Simulation summary

[r²SCAN+rVV10] Ru(0001), with a full layer of H in fcc hollows, RuO4 adsorbed, 1.01 nm² cell (remark: not checked against measurements; a lower, reacted state exists; includes a rearrangement of the surface): non-dissociative adsorption energy (negative if bound) = -1.07 eV
[rev-vdW-DF2//r²SCAN+rVV10] W (110), bare, MoO2Cl2 adsorbed on a full inhibitor layer of ethanol (bound by EtOH → C2H5O* + ½ H2; 6.7 per nm²), less one molecule per cell,, 1.48 nm² cell (remark: not checked against measurements; it binds more strongly between the inhibitors; the adsorbed precursor is ionized, so this holds only at about one per cell; the reference layer relaxed to a lower form): non-dissociative adsorption energy (negative if bound) = -0.71 eV
[rev-vdW-DF2//r²SCAN+rVV10] NH2/H-terminated Si(100)-(2×1) (one of each per dimer, all NH2 on the same side of the dimer row), tetrakis(dimethylamido)hafnium adsorbed on a full inhibitor layer of butanethiol (bound by BuSH + NH2* → C4H9S* + NH3; 3.4 per nm²), less one molecule per cell,, 1.18 nm² cell (remark: not checked against measurements): non-dissociative adsorption energy (negative if bound) = -0.76 eV
[HSE06-D3(BJ)//r²SCAN+rVV10] amorphous HfO2 film surface with an areal OH density of 6.7/nm², H2O adsorbed on a full inhibitor layer of iodoethane (bound by EtI → C2H5* + I*; 1.7 per nm²), 1.19 nm² cell (remark: r2SCAN+rVV10 missed its lab check on layers' densities and losses; one patch of a glass that a learned potential made): non-dissociative adsorption energy (negative if bound) = -0.70 eV
[optB88-vdW//r²SCAN+rVV10] Mo (110), bare, Si(NCO)4 adsorbed on a full inhibitor layer of aniline (bound by aniline → C6H6N* + ½ H2; 2.6 per nm²), less one molecule per cell,, 1.54 nm² cell (remark: not checked against measurements): non-dissociative adsorption energy (negative if bound) = -2.71 eV
[rev-vdW-DF2//r²SCAN+rVV10] bare TiN(100), bis(ethylcyclopentadienyl)ruthenium adsorbed on a full inhibitor layer of iodoethane (bound by EtI → C2H5* + I*; 1.7 per nm²), 1.78 nm² cell (remark: not checked against measurements): non-dissociative adsorption energy (negative if bound) = -1.40 eV
[r²SCAN+rVV10] pristine Si–Co–Si trilayer-terminated CoSi2(111), MoF6 adsorbed, 1.10 nm² cell (remark: not checked against measurements; includes a rearrangement of the surface; the adsorbed molecule has a nearly broken bond): non-dissociative adsorption energy (negative if bound) = -2.88 eV
[r²SCAN+rVV10] β-Si3N4(0001) with 6.0 OH and 6.0 NH per nm², carrying the product of O-H* + RuCp2 → O-Ru(C5H5)* + CpH, H2 adsorbed, 1.50 nm² cell (remark: not checked against measurements; the slab has a lower form): non-dissociative adsorption energy (negative if bound) = -0.58 eV